| Formula | Symmetry | Method | Remark | Formation energy [eV/atom] |
|---|---|---|---|---|
| AsOF | Pnma | HSE06+D3(BJ) | - | -1.6 |
| Ta-Ru-Ni compound TaRuNi$_4$ | F$\bar{4}$3m | PBEsol | - | -0.2 |
| Ga$_3$In$_2$P$_4$As | Cm | MACE-MPA-0 (machine-learned potential) | - | -0.3 |
| MoRe$_2$Se$_2$Te$_4$ | P3m1 | r²SCAN+rVV10 | doubtful: it includes the strain energy of another functional's geometry | 0.0 |
| Fe2Co2Si | R-3m | r2SCAN | - | -0.3 |
| Ba-Sn-Bi compound Ba$_2$SnBi$_2$ | Ibam | SevenNet-l3i5 (machine-learned potential) | doubtful: it relaxed to a cell whose proportions differ from the given one's by over 8% | -0.7 |
| A15 Zr3Sn | Pm-3n | r²SCAN-L | - | -0.4 |
| V$_2$Zr$_2$C$_3$N | R$\bar{3}$m | optB88-vdW | doubtful: it includes the strain energy of another functional's geometry | -1.0 |